DFT results

According to rev-vdW-DF2, the bond scission of adsorbed CH3C(CH)(CH3)NH2 that gives CH3C(C)(CH3)NH2* and H* on ruthenium (0001) (remark: this method missed its lab check) has an energy barrier for the surface reaction from the adsorbed initial state of 0.24 eV.

At the RPBE//rev-vdW-DF2 level, the reaction CHNH2* → CHNH* + H* on Si-terminated ZrSi2(021) (axes c < a < b) shows an energy barrier for the surface reaction from the adsorbed initial state of 0.88 eV.

At the rev-vdW-DF2 level, the reaction TiCpCl2* → TiCl2* + (Cp)* on Si-terminated C49-TiSi2(021) (axes a < c < b) (remark: this method missed its lab check; the surface itself rearranges; a much lower path may exist; DFT didn't follow the whole path) shows an energy barrier for the surface reaction from the adsorbed initial state of 1.83 eV.

At the rev-vdW-DF2 level, the bond scission of adsorbed AlHBr that gives AlBr* and H* on molybdenum (110) (remark: this method missed its lab check; a bond is so stretched that an adsorbate may be little more than its pieces) shows an energy barrier for the surface reaction from the adsorbed initial state of 0.17 eV.

According to optB88-vdW//rev-vdW-DF2, the elementary step *SiH2Br → *SiH2 + *Br on tetragonal-phase MoSi2(110) with mixed Mo/Si termination (remark: the same calculation in rev-vdW-DF2 missed its lab check) has an energy barrier for the surface reaction from the adsorbed initial state of 0.12 eV.

At the optB88-vdW//rev-vdW-DF2 level, the surface reaction AlH(acac)(ads) → AlH(ads) + acac(ads) on Al/Ni-terminated NiAl(110) (acac: acetylacetonate) (remark: the same calculation in rev-vdW-DF2 missed its lab check) shows an energy barrier for the surface reaction from the adsorbed initial state of 1.32 eV.

According to r2SCAN+rVV10//rev-vdW-DF2, the elementary step Mo(C6H6)(NH3)* → Mo(C6H6)(NH2)* + H* on β-Mo2N(001) (Mo/N termination) (remark: the same calculation in rev-vdW-DF2 missed its lab check; close to its periodic image, so may depend on the cell's size) has an energy barrier for the surface reaction from the adsorbed initial state of 1.03 eV.

According to RPBE//rev-vdW-DF2, the reaction SiH2SiH2* → 2 SiH2* on Co/Si-terminated CoSi(100) precovered with 12.8 Si per nm² (1.17 nm² cell) (remark: the surface itself rearranges) has an energy barrier for the surface reaction from the adsorbed initial state of 1.22 eV.

According to optB88-vdW//rev-vdW-DF2, the reaction CHCHCCHCHC* → CCHCHC* + C2H2* on Co(0001) (remark: the same calculation in rev-vdW-DF2 missed its lab check) has an energy barrier for the surface reaction from the adsorbed initial state of 0.81 eV.

At the RPBE//rev-vdW-DF2 level, the decomposition step of surface-bound cyclic C(CHCH2)CHCHCHCH to cyclic C(CHCH)CHCHCHCH plus adsorbed H on Al/Co-terminated CoAl(110) shows an energy barrier for the surface reaction from the adsorbed initial state of 0.46 eV.

At the RPBE//rev-vdW-DF2 level, H loss from adsorbed cyclopentadienyl to give cyclo[CCHCHCHCH]* and H* on Rh(211) shows an energy barrier for the surface reaction from the adsorbed initial state of 1.18 eV.

At the rev-vdW-DF2 level, the bond scission of adsorbed CH3OH that gives CH2OH* and H* on iridium (111) (remark: this method missed its lab check) shows an energy barrier for the surface reaction from the adsorbed initial state of 0.72 eV and an Ea,app (from the gas-phase reactant) of 0.02 eV.